DFT results

Task: estimate the DFT-PBEsol result for a N-for-C substitution (NC) (site 4 of 7) in C7Hf4Zr3 (Cm) (1 in 21).
Answer: ΔE_sub -2.3 eV

Task: estimate the GAM result for the (100) Ni2RuW surface (I-4m2) (7.4 Å film).
Answer: workfunction 4.5 eV

Q: What does DFT (LDA) give for the (100) Ca2Mg5Y surface (I4/mmm) (13.3 Å film)?
A: The workfunction is 3.4 eV.

Q: What does r2SCAN-L give for AsCaNi2Si (I4mm) (remark: doubtful: it includes the strain energy of another functional's geometry)?
A: The ΔH_f is -0.7 eV per atom.

Q: What does SCAN+rVV10 give for C2In2VZr3 (P3m1) (remark: doubtful: a missing or small moment may come from starting with too little spin, or none)?
A: The near-Fermi-level density of states (DOS, window half-width ≈ 0.4 eV) is 0.415 states/eV per atom.

Task: estimate the DFT (LDA) result for a neutral vacant O site (VO) (next to 1 Rh) in Ba3BiO9Rh2 (P-3m1) (30-atom cell).
Answer: total spin moment m_s of the cell 3.998 Bohr magnetons and maximum spin magnetic moment on a single atom 0.749 Bohr magnetons

Q: What does DFT (r2SCAN) give for CdO8Sn7 (Amm2) (remark: doubtful: it includes the strain energy of another functional's geometry)?
A: The ΔH_f is -1.3 eV per atom.

Q: What does N12 give for a Mn-for-Cd substitution (MnCd) in CdCu2SnTe4 (I-42m) (1 in 4) (remark: doubtful: the moment doesn't fit the electron count, so bands are partly filled on this k-mesh)?
A: The total spin moment m_s of the cell is 4.892 Bohr magnetons and the maximum spin magnetic moment on a single atom is 4.039 Bohr magnetons.